DFT results

HSE06 on r2SCAN geometries predicts that an In atom (bonded to 6 O; 3.99 Å from the defect) at interstitial H (charge -1; as H on metal; nearest metals Zn at 1.5 Å, Ga at 2.5 Å, Ga at 2.7 Å, In at 2.9 Å and Ga at 3.0 Å) in amorphous InGaZnO4 (cooled at 3 K/ps) (remark: such values missed their lab check, which had only other elements; a learned potential made the glass; usually not the lowest form at this charge; includes a lasting rearrangement of the glass) has a C_Q(¹¹⁵In) of 169 MHz.
HSE06 on r2SCAN geometries gives an In atom (bonded to 5 O; to 6 O without the defect; 2.74 Å from the defect) at interstitial H (charge -1; as a hydroxyl; nearest metals Ga at 2.4 Å, In at 2.6 Å, In at 2.7 Å, Ga at 2.8 Å and Ga at 2.9 Å) in amorphous In-Ga oxide (In:Ga = 1:1) (remark: such values missed their lab check, which had only other elements; a learned potential made the glass; the structure isn't a minimum in HSE06; metals trap two of the electrons, and in HSE06 such forms are almost never as stable as charge +1; includes a lasting rearrangement of the glass) a C_Q(¹¹⁵In) of -319 MHz.
LAK on r2SCAN geometries predicts that an In atom (bonded to 5 O; 3.41 Å from the defect) at interstitial H (charge -1; as a hydroxyl; nearest metals Ga at 2.4 Å, Zn at 2.5 Å, In at 2.6 Å, Zn at 2.7 Å and Ga at 3.1 Å) in a-InGaZnO (In:Ga:Zn = 2:1:1) (remark: such values missed their lab check, which had only other elements; a learned potential made the glass; metals trap two of the electrons, and in HSE06 such forms are almost never as stable as charge +1; includes a lasting rearrangement of the glass) has a C_Q(¹¹⁵In) of -173 MHz.
LAK on r2SCAN geometries gives an In atom (bonded to 5 O at 2.06 to 2.18 Å) in a-InGaZnO (In:Ga:Zn = 3:1:1) (pristine, quenched model 3) (remark: such values missed their lab check, which had only other elements; a learned potential made the glass) a C_Q(¹¹⁵In) of 253 MHz.
r2SCAN meta-GGA predicts that an In atom (with a share of the trapped electrons; neighbours O at 2.17, 2.24, 2.24 and 2.30 Å; nearest metal Zn at 2.71 Å; 3.9 Å from the defect) at interstitial H (charge -1; as a hydroxyl; nearest metals In at 2.6 Å, Zn at 2.7 Å, In at 2.7 Å, In at 2.7 Å and In at 2.8 Å) in a-InGaZnO (In:Ga:Zn = 2:1:2) (remark: such values missed their lab check, which had only other elements; a learned potential made the glass; it may ionize in a larger cell; metals trap two of the electrons, and in HSE06 such forms are almost never as stable as charge +1; includes a lasting rearrangement of the glass) has a C_Q(¹¹⁵In) of -259 MHz and an asymmetry parameter η of the electric field gradient tensor of 0.51.
HSE06 on r2SCAN geometries gives an In atom (bonded to 4 O and 1 H; to 4 O without the defect; 1.88 Å from the defect) at an O vacancy holding two H (charge 0; as two H on metals; the missing O was bonded to 2 In and 1 Ga; nearest metals Ga at 1.8 Å, In at 2.1 Å, Zn at 3.0 Å, In at 3.2 Å and Zn at 3.4 Å) in a-InGaZnO (In:Ga:Zn = 5:1:6) (remark: such values missed their lab check, which had only other elements; a learned potential made the glass; includes a lasting rearrangement of the glass) a C_Q(¹¹⁵In) of -242 MHz.
r2SCAN meta-GGA gives an In atom (bonded to 5 O; 2.99 Å from the defect) at an O vacancy (charge +2; the missing O was bonded to 2 In and 1 Ga; nearest metals In at 2.2 Å, Ga at 2.3 Å, In at 2.6 Å, In at 3.0 Å and Ga at 3.4 Å) in a-InGaZnO (In:Ga:Zn = 3:2:1) (remark: such values missed their lab check, which had only other elements; a learned potential made the glass) a C_Q(¹¹⁵In) of 192 MHz and an asymmetry parameter η of the electric field gradient tensor of 0.85.
HSE06 on r2SCAN geometries gives an In atom (bonded to 6 O; to 5 O without the defect; 3.74 Å from the defect) at interstitial H (charge +1; as a hydroxyl; nearest metals In at 2.5 Å, In at 2.6 Å, In at 2.7 Å, In at 2.7 Å and In at 2.7 Å) in amorphous In2O3 (remark: such values missed their lab check, which had only other elements; a learned potential made the glass) a C_Q(¹¹⁵In) of -174 MHz.
LAK on r2SCAN geometries predicts that an In atom (bonded to 6 O at 2.12 to 2.45 Å) in indium zinc oxide (amorphous, 1 In per 1 Zn) (pristine, quenched model 1) (remark: such values missed their lab check, which had only other elements; a learned potential made the glass) has a C_Q(¹¹⁵In) of 123 MHz.
LAK on r2SCAN geometries predicts that an In atom (with a share of the trapped electrons; neighbours O at 2.06, 2.10 and 2.16 Å; nearest metal In at 2.90 Å; 3.69 Å from the defect) at an O vacancy holding one H (charge -1; as H on metal; the missing O was bonded to 4 In; nearest metals In at 1.8 Å, In at 2.0 Å, In at 2.6 Å, In at 2.8 Å and In at 3.4 Å) in a-InGaZnO (In:Ga:Zn = 4:1:1) (remark: such values missed their lab check, which had only other elements; a learned potential made the glass; it may ionize in a larger cell; metals trap two of the electrons, and in HSE06 such forms are almost never as stable as charge +1) has a C_Q(¹¹⁵In) of 119 MHz and an asymmetry parameter η of the electric field gradient tensor of 0.61.
r2SCAN meta-GGA gives an In atom (with a share of the trapped electrons; neighbours O at 2.05, 2.19, 2.28 and 2.57 Å; nearest metal Ga at 2.56 Å; 3.24 Å from the defect) at interstitial H (charge -1; as a hydroxyl; nearest metals In at 2.7 Å, In at 2.7 Å, In at 2.7 Å, Ga at 2.8 Å and In at 3.2 Å) in indium gallium oxide (amorphous, 3 In per 1 Ga) (remark: such values missed their lab check, which had only other elements; a learned potential made the glass; metals trap two of the electrons, and in HSE06 such forms are almost never as stable as charge +1; includes a lasting rearrangement of the glass) a C_Q(¹¹⁵In) of -518 MHz and an asymmetry parameter η of the electric field gradient tensor of 0.22.
r2SCAN meta-GGA gives an In atom (bonded to 6 O at 2.11 to 2.62 Å) in a-InGaZnO (In:Ga:Zn = 10:1:1) (pristine, quenched model 3) (remark: such values missed their lab check, which had only other elements; a learned potential made the glass; the sign means little, as η is near 1) a C_Q(¹¹⁵In) of -120 MHz and an asymmetry parameter η of the electric field gradient tensor of 0.97.
r2SCAN meta-GGA predicts that an In atom (bonded to 6 O at 2.13 to 2.34 Å) in a-InGaZnO (In:Ga:Zn = 5:1:3) (pristine, quenched model 1) (remark: such values missed their lab check, which had only other elements; a learned potential made the glass) has a C_Q(¹¹⁵In) of -164 MHz and an asymmetry parameter η of the electric field gradient tensor of 0.89.
LAK on r2SCAN geometries predicts that an In atom (bonded to 5 O; 2.89 Å from the defect) at interstitial H (charge +1; as a hydroxyl; nearest metals Ga at 2.4 Å, Zn at 2.4 Å, Ga at 2.6 Å, In at 2.9 Å and Ga at 3.1 Å) in a-InGaZnO (In:Ga:Zn = 1:3:6) (remark: such values missed their lab check, which had only other elements; a learned potential made the glass) has a C_Q(¹¹⁵In) of 170 MHz.
r2SCAN meta-GGA gives an In atom (bonded to 5 O; 3.40 Å from the defect) at an O vacancy holding two H (charge +2; as one H on metal and a hydroxyl; the missing O was bonded to 2 Ga and 1 Zn; nearest metals Ga at 1.8 Å, Zn at 1.9 Å, Ga at 2.0 Å, Ga at 3.2 Å and Ga at 3.4 Å) in a-InGaZnO (In:Ga:Zn = 1:1:4) (remark: such values missed their lab check, which had only other elements; a learned potential made the glass; the sign means little, as η is near 1) a C_Q(¹¹⁵In) of 109 MHz and an asymmetry parameter η of the electric field gradient tensor of 0.92.